Simulation summary

With r2SCAN meta-GGA, we obtain for the (001) surface of Tm<sub>4</sub>PtGe<sub>3</sub> (space group Pmm2) an adsorption energy of whole N2 in r2SCAN of -0.93 eV.

With r2SCAN+rVV10, we obtain for NaSn<sub>2</sub>Se<sub>3</sub> (space group Immm) a density of 5.50 g/cm³, an energy above competing phases of 16 meV/atom, a cohesive energy of 3.39 eV/atom and a states at Fermi level of 0.37 per eV per atom.

With r2SCAN meta-GGA, we obtain for ScCu<sub>2</sub>Zn (space group P6<sub>3</sub>/mmc) a formation energy of -0.28 eV/atom.

With r2SCAN, over all directions, we obtain for Cs<sub>2</sub>AgBiF<sub>6</sub> (space group Fm-3m) a mean electron effective mass of 0.79 m_e.

With r2SCAN+U, we obtain for LiMnVO4 (space group Cmcm) a bulk modulus of 100 GPa.

With r2SCAN+rVV10, we obtain for the (001) surface of bismuth oxytelluride (space group I4/mmm) a surface energy of 0.65 J/m2.

With r2SCAN+rVV10, we obtain for Sr<sub>2</sub>Pt<sub>6</sub>Al (space group C2/m) a volume of 18.8 Å³/atom.

With r2SCAN meta-GGA, we obtain for Li9Nb14S28 (space group P-1) a formation energy of -1.45 eV/atom.